First-principles data

Formula  Symmetry  Method  Remark  Magnetic moment per atom [Bohr magnetons per atom]
AlV3  Pm-3n  DFT (PBEsol)  doubtful  0.14